Computed values

SrLaPSe (space group R3m, rhombohedral), +0.8% (0001) biaxial strain / DFT (r2SCAN) / volume: 29.9 Å³/atom
Ir5Pt3 (space group P4/mmm) / DFT (LDA) / volume: 14.3 Å³/atom
Ti2CoAl3 (space group R-3m, rhombohedral) / TM / volume: 14.5 Å³/atom
Sc4PdNi2Cu (space group R-3m, rhombohedral), +1% (10-10) biaxial strain / DFT (r2SCAN) / volume: 16.7 Å³/atom